Q: What does r²SCAN give for a Ga atom (bonded to 4 O; 2.95 Å from the defect) at interstitial H (charge -1; as H on metal; nearest metals Zn at 1.7 Å, In at 2.2 Å, In at 2.2 Å, Ga at 2.9 Å and In at 3.3 Å) in amorphous InGaZnO4 of low density (4.75 g/cm³) (remark: such values missed their lab check; a learned potential made the glass; usually not the lowest form at this charge; includes a lasting rearrangement of the glass)?
A: The C_Q (e²qQ/h) of ⁷¹Ga is 16.0 MHz and the electric field gradient asymmetry parameter is 0.48.